| Crystal | Functional | Remark | log10 of the upper-bound first-order rate constant (s⁻¹) in the high-pressure limit at 200 °C | log10 of the upper-bound first-order rate constant (s⁻¹) in the high-pressure limit at 300 °C | log10 of the upper-bound first-order rate constant (s⁻¹) in the high-pressure limit at 400 °C |
|---|---|---|---|---|---|
| the gas-phase reaction BiH2(tBu) → BiH2 + tBu | a collision-limit estimate on CCSD(T)//PBE0-D3(BJ) | not checked against measurements | -1.1 | 2.4 | 4.8 |
| gas-phase reaction NbCl4(NEtMe) → NbCl4 + NEtMe | a collision-limit estimate on ωB97M-V//PBE0-D3(BJ) | not checked against measurements; unsure, as CCSD(T) disagrees | -5.7 | -1.3 | 1.8 |